Simulation summary

ordered Sn0.25Si0.75 (space group Pmmn) by PET-OMat-S (machine-learned potential) (remark: without LO-TO splitting) → highest zone-center phonon 485 cm-1
AcAg2BS4 (space group I222), -3.6% [100] uniaxial strain by GGA-PBEsol (remark: without LO-TO splitting) → highest zone-center phonon 648 cm-1
Zr4N3 (space group R-3m) by r2SCAN meta-GGA → volume 13.9 Å³/atom
Pb6CdSe7 (space group I4/mmm), ε_biax = +1% in the (110) plane by SCAN → computed smallest direct gap 0.809 eV
V3S5Se (space group P3m1) by rVV10 → lowest optical phonon at the zone centre (negative if imaginary) 25.37 cm⁻¹
Cs2TlInBr4 (space group P2/m) by GGA-PBEsol → bulk modulus 17 GPa
Ge7C3 (space group Imm2) by PET-MAD-S 1.6 (machine-learned potential) → volume 15.7 Å³/atom
CsRbHfCl4Br2 (space group I-4m2) by r2SCAN meta-GGA (remark: doubtful) → hole mass (harmonic mean over directions) 1.501 m_e
TiMnRhGe (space group F-43m), +0.8% biaxial strain in the (001) plane by LAK → volume 13.8 Å³/atom
Ti2WC2Si (space group P3m1) by DFT-LDA → density of states within about 0.4 eV of the Fermi level 0.398 states/eV per atom
Zr2TaRh (space group P4/mmm) by GGA-PBEsol → bulk modulus 160 GPa
BaBi2S3O3 (space group Cm) by HSE06 hybrid DFT → density 5.897 g/cm³, mean distance to the nearest neighbour 2.314 Å, lattice constant a 6.244 Å, lattice constant b 10.22 Å, lattice constant c 6.190 Å, β of the conventional cell 94.21 °
Sc5GaN6 (space group Cm) by PET-OMAD-S (machine-learned potential) → bulk modulus 146 GPa
CdMn2TiO6 (space group R3) by r2SCAN meta-GGA (remark: without LO-TO splitting) → highest zone-center phonon 644 cm-1
VNi6Sn (space group P4/mmm) by r2SCAN meta-GGA → formation energy -0.17 eV/atom
BeCu2BrCl3 (space group Cm), -2.4% biaxial strain in the (010) plane, other dimensions held by HSE06 hybrid DFT → mean distance to the nearest neighbour 2.128 Å, shortest distance from Be to its first shell of neighbours 2.010 Å, longest distance from Be to its first shell of neighbours 2.189 Å
Al2PSb (space group P3m1), at 4 GPa by GGA-PBEsol → computed band gap 0.38 eV
Sr2LaAgF8 (space group I4/mmm) by r2SCAN meta-GGA → electron effective mass 0.62 m_e
ScPtRhZn (space group I-4m2) by PBEsol+DMFT → largest lasting moment of a d shell in the paramagnet 0.059 μB, largest instantaneous moment of a d shell 1.124 μB, mass enhancement of the quasiparticles 1.054
ω-Nb (space group P6/mmm), +1.5% uniaxial strain along [1-100] by HSE06 hybrid DFT → density of states within about 0.2 eV of the Fermi level 0.851 states/eV per atom, mean Fermi velocity 5.391 10⁵ m/s, energy relative to the unstrained cell 2.730 meV/atom, uniaxial stress, positive in tension 3.121 GPa
Ti3Mo3PtAl (space group R3) by EAM (force field) → volume 16.8 Å³/atom
Ca2PtAuN (space group P4/mmm) by r2SCAN meta-GGA → formation energy -0.83 eV/atom
Cu2AgZn (space group P4mm) by DFT-LDA (remark: doubtful: it relaxed to a cell whose proportions differ from the given one's by over 8%) → density of states within about 0.2 eV of the Fermi level 0.265 states/eV per atom, mean Fermi velocity 11.39 10⁵ m/s
ordered CuS0.5Te0.5 (space group R3m) by r²SCAN+SOC (remark: doubtful: it includes the strain energy of another functional's geometry) → formation energy -0.15 eV/atom